With DFT (r2SCAN), we obtain for PtEuGe (P2$_{1}$3) a real permittivity ε′ at 633 nm of 3.5 and an imaginary dielectric function ε$_{2}$(633 nm) of 20.
With DFT (r2SCAN), we obtain for Zn$_{3}$Au$_{2}$Sr$_{2}$ (C2/m) a real permittivity ε′ at 633 nm of -9.4 and an imaginary dielectric function ε$_{2}$(633 nm) of 15.
With DFT (r2SCAN), we obtain for In$_{3}$Pd$_{2}$IrY$_{3}$ (P$\bar{6}$2m) a real permittivity ε′ at 633 nm of 0.38 and an imaginary dielectric function ε$_{2}$(633 nm) of 13.
With DFT (r2SCAN), we obtain for Ga$_{2}$Ru$_{3}$Ta (P4/mmm) a real permittivity ε′ at 633 nm of 16 and an imaginary dielectric function ε$_{2}$(633 nm) of 19.
Calculations on Zr$_{2}$RhTe$_{4}$ (C2/m) with r2SCAN+rVV10 yield a real permittivity ε′ at 633 nm of 0.33 and an imaginary dielectric function ε$_{2}$(633 nm) of 13.
With DFT (r2SCAN), we obtain for Al$_{11}$PdY (C2/m) a real permittivity ε′ at 633 nm of -27 and an imaginary dielectric function ε$_{2}$(633 nm) of 29.
Calculations on Sn$_{3}$GaCu$_{4}$Ca$_{2}$ (P$\bar{4}$m2) with DFT (r2SCAN) yield a real permittivity ε′ at 633 nm of -10 and an imaginary dielectric function ε$_{2}$(633 nm) of 11.
Calculations on InPd$_{3}$Mn$_{2}$ (Cmmm) with DFT (r2SCAN) yield a real permittivity ε′ at 633 nm of 3.0 and an imaginary dielectric function ε$_{2}$(633 nm) of 24.
With DFT (r2SCAN), we obtain for Hf4CrZn3 (P4/mmm) a real permittivity ε′ at 633 nm of 7.6 and an imaginary dielectric function ε$_{2}$(633 nm) of 24.
Calculations on Zn$_{6}$HfY$_{2}$ (P6/mmm) with DFT (r2SCAN) yield a real permittivity ε′ at 633 nm of -6.6 and an imaginary dielectric function ε$_{2}$(633 nm) of 13.
With DFT (r2SCAN), we obtain for PdCu6Ga (P-6m2) a real permittivity ε′ at 633 nm of -16 and an imaginary dielectric function ε$_{2}$(633 nm) of 19.
With r2SCAN+U+rVV10, we obtain for CrFr$_{2}$Br$_{4}$ (I4/mmm) a real permittivity ε′ at 633 nm of 2.7 and an imaginary dielectric function ε$_{2}$(633 nm) of 0.05.